Cs2HgSiTe4(101) (I-42m); r2SCAN+rVV10; surface energy σ 0.34 J m⁻²
Ba2Sr2Au3 (I213); r2SCAN; ΔEf -0.70 eV/atom
B2 ScAl(211); r2SCAN+rVV10; vacuum work function 3.52 eV
Dy5BS4(001) (I4/m); RPBE (remark: on (001), next to B and Dy, at a higher saddle than the lowest, with the bond at 1.23 Å); RPBE transition-state energy for N2 dissociation 0.476 eV